Computed values

Calculations on a (110)-oriented Fe5CoPt4 surface (space group Pmmm) (4.3 Å slab) with PBEsol+SOC yield a calculated E_gap of 0.0 eV.
Calculations on the (11-20) surface of Ga3AlPAs3 (space group P3m1) (7.9 Å film) with AM05 yield a calculated E_gap of 1.6 eV.
Calculations on a (110)-oriented MnPd3Al4 surface (space group P4/mmm) (4.2 Å slab) with HSE12 yield a calculated E_gap of 0.0 eV.
Calculations on a (010)-oriented BiAsS3 surface (space group Pnma) (5.7 Å slab) with hybrid DFT (HSE06) yield a calculated E_gap of 1.8 eV.
Calculations on RhTeBr (space group R3m) with hybrid DFT (HSE06) yield a calculated E_gap of 1.5 eV.
Calculations on a (100)-oriented Sc5Co surface (space group C2/m) (5.1 Å slab) with hybrid DFT (HSE06) yield a calculated E_gap of 0.0 eV.
With HSE12, we obtain for a (10-10)-oriented Ca3Mg3In2Ga surface (space group P-62m) (6.9 Å slab) a calculated E_gap of 0.0 eV.
With DFT-PBEsol, we obtain for the (100) surface of orthorhombic LaYO3 (space group Pnma) (6.0 Å film) a calculated E_gap of 3.1 eV.
Calculations on Ag2TaNbO6 (space group P4/mmm) with evGW0@r2SCAN yield a calculated E_gap of 2.8 eV.
With TPSS, we obtain for Li3Hg2In3S8 (space group P-4) a calculated E_gap of 1.6 eV.
With DFT (LDA), we obtain for a 2D sheet of Ag2BrI (space group P6_3mc) (N = 2 layers) a calculated E_gap of 1.1 eV.
With r2SCAN+D3(BJ), we obtain for a sheet of SnTe2 (space group R-3m) (1 layer) a calculated E_gap of 0.0 eV.
Calculations on the (001) surface of IrBiO4 (space group P21/c) (7.3 Å film) with r2SCAN+D3(BJ) yield a calculated E_gap of 0.0 eV.
Calculations on the (001) surface of V3B3C (space group Cmcm) (7.4 Å film) with r2SCAN-L yield a calculated E_gap of 0.0 eV.
Calculations on RbKSc2As2O (space group I4mm) with hybrid DFT (HSE06) yield a calculated E_gap of 0.7 eV.
Calculations on a (101)-oriented V5RuFe4 surface (space group P4/mmm) (8.5 Å slab) with DFT (r2SCAN) (remark: doubtful) yield a calculated E_gap of 0.0 eV.